compound, case, theory, "d_min(Hf_ads···H_surf), nonbonded [Å]", "largest Hf-O bond length change, adsorbed minus free molecule [Å]", "largest C-O bond length change, adsorbed minus free molecule [Å]"
Hf(OtBu)4 adsorbed on β-Si3N4(0001) with 6.0 NH2 and 6.0 NH per nm², "not dissociated, surface concentration 0.67E14 cm-2", r2SCAN+rVV10, 3.49, 0.020, 0.017